Simulation summary

Calculations on ThTi$_6$N$_2$ in I4/mmm with DFT (r2SCAN) yield a density of 6.57 g/cm³, an energy above competing phases of 151 meV/atom, a cohesive energy of 5.67 eV/atom and a states at Fermi level of 0.66 per eV per atom.